First-principles data

Calculations on a (11$\bar{2}$0) slab of RhLiKF$_{6}$ (P312) (10.5 Å thin film) with HSE06 yield a largest single-site spin moment (m$_{max}$) of 0.581 μ_B.
With PBEsol, we obtain for a (010) slab of AlGa$_{3}$Sc$_{2}$N$_{6}$ (Cmmm) (6.4 Å thin film) a calculated bandgap of 0.0 eV.